First-principles data

formula; symmetry; theory; remark; result
C5Ru6Th2; P4/mbm; r2SCAN; -; "mean Bader basin volume (Th) 18.9 Å³; mean Bader basin volume (Ru) 15.7 Å³; mean Bader basin volume (C) 8.2 Å³"
Rh4IrPt5; P-1; r2SCAN; -; energy of formation 0.0 eV/atom
Al4Pd4Sr3; Immm; r2SCAN; -; "colour CIELAB (L*) 77; colour CIELAB (a*) 5; colour CIELAB (b*) 5; colour CIELAB (C*) 7"
Au3Mg2Pd3; Pmmm; r2SCAN; -; "plasma frequency 5.35 eV; rms Fermi velocity 9.74 ×10⁵ m/s; resistivity times mean free path 17.4 ×10⁻¹⁶ Ω m²; lowest plasma frequency 4.81 eV; highest plasma frequency 5.74 eV; resistivity times mean free path along best axis 15.2 ×10⁻¹⁶ Ω m²"
Pb2VO2F5; P-1; r2SCAN; -; "electrons per atom (filled shells, O 2p) 4.6; band centre from the valence band top (filled shells, O 2p) -2.28 eV; electrons per atom (filled shells, F 2p) 5.6; band centre from the valence band top (filled shells, F 2p) -3.27 eV"
Au2MgSr; R-3m; r2SCAN; -; "electrons per atom (filled shells, Au 5d) 9.8; band centre from the Fermi level (filled shells, Au 5d) -4.86 eV"
LiIn2S3I; Cm; r2SCAN+rVV10; -; band centre from the valence band top (filled shells, I 5p) -1.70 eV
AlAu4Sr2Zn3; P-4m2; r2SCAN; -; "width of hyperbolic range 0.00 eV; mean interband ε2 from 800 to 2500 nm 47"
Ga2SbSr5; I4/mcm; r2SCAN; -; "nearest neighbours (Ga–Ga) 2.58 Å; nearest neighbours (Sr–Ga) 3.29 Å; nearest neighbours (Sr–Sb) 3.57 Å"
AlB2Ni5Zn2; P4/mbm; r2SCAN; -; "mean Bader charge (Ni) -0.47 e; mean Bader charge (Zn) 0.54 e; mean Bader charge (Al) 1.78 e; mean Bader charge (B) -0.26 e"
Co4Sb2Y; P42/mnm; r2SCAN; -; net moment 0.9 μB/atom
AlIr2Ti; I4/mmm; r2SCAN; -; "interband ε2 (0.5 eV) 0.29; interband ε2 (0.75 eV) 1.3; interband ε2 (1 eV) 3.3; interband ε2 (1.25 eV) 5.6; interband ε2 (1.5 eV) 9.3; interband ε2 (2 eV) 16"
ScPd6Sn; P4/mmm; r2SCAN; metallic, and in good metals electrons carry most of the heat; "bulk over shear modulus 2.60; longitudinal sound speed 4.87 km/s; transverse sound speed 2.46 km/s; mean sound speed 2.75 km/s; Debye temperature 326 K; minimum lattice thermal conductivity 0.86 W/(m K)"
N2Sr3; C2/m; r2SCAN; -; "mean Bader charge (Sr) 1.35 e; mean Bader charge (N) -2.02 e"
C13H17N7O; P-1; r2SCAN+rVV10; -; volume 9 Å³/atom
PdY2; I4/mmm; r2SCAN; -; "field gradient Vzz (Y) 3.20 ×10²¹ V/m²; field gradient's asymmetry (Y) 0.00; field gradient Vzz (Pd) -1.70 ×10²¹ V/m²; field gradient's asymmetry (Pd) 0.00; quadrupole coupling size (Pd) 27.2 MHz; highest NQR line (Pd) 8.15 MHz"